Computed values

Pb3Al [#187], at the lattice parameters of In3Al by GGA-PBE → density of states within about 0.2 eV of the Fermi level 0.519 states/eV per atom, mean Fermi velocity 10.30 10⁵ m/s
ScTi3O4 [#65] by GGA-PBEsol → density of states within about 0.2 eV of the Fermi level 0.528 states/eV per atom
PdNi7 [#10], (001) plane strained biaxially by +3% by GGA-PBEsol → density of states within about 0.2 eV of the Fermi level 1.698 states/eV per atom, spin polarisation near the Fermi level -79.80 %, largest spin moment on one atom 0.686 μB, energy relative to the unstrained cell 24.09 meV/atom, mean in-plane stress, positive in tension 11.09 GPa
Ti2RuAl [P4/mmm] by LDA → density of states within about 0.2 eV of the Fermi level 1.039 states/eV per atom, mean Fermi velocity 2.137 10⁵ m/s
PdSTe [#156] by LDA → density of states within about 0.2 eV of the Fermi level 0.420 states/eV per atom
cubic SrNbO3, +1% (001) biaxial strain, out-of-plane dimension fixed by LDA+SOC → density of states within about 0.2 eV of the Fermi level 0.255 states/eV per atom
ordered Ba0.5Sr0.5RuO3 [#38], +2.4% (001) biaxial strain, out-of-plane dimension fixed by revTPSS → density of states within about 0.2 eV of the Fermi level 0.611 states/eV per atom
Ta5VN3 [#8] by GGA-PBE → density of states within about 0.2 eV of the Fermi level 0.417 states/eV per atom